Simulation summary

HSE06 predicts that Co$_{La}$ in A-lanthanum sesquioxide (charge -1, spin 3/2, about C3v symmetry, nucleus: Co with 4 O at 2.00 to 2.08 Å, part of the defect and with the most spin) (remark: not checked against measurements) has a quadrupolar coupling constant C$_Q$ of ⁵⁹Co of -91.3 MHz and an asymmetry parameter η of 0.00.